DFT results

compound	space group	theory	largest shear thickness coupling k2 [%]	largest clamped film e31f [C/m²]	largest harvesting figure [GPa]
WMoTeSe3	P-6m2	r²SCAN+rVV10 and r²SCAN	0.2	0.16	0.17
trigonal InCrVF6	P312	r²SCAN+U and HSE06	0.9	0.16	0.37
trigonal CsHgBr3	P3_121	r²SCAN+rVV10 and r²SCAN	1.2	0.13	0.14
enargite-type Cu3PSe4	-	r2SCAN meta-GGA	0.1	0.08	0.1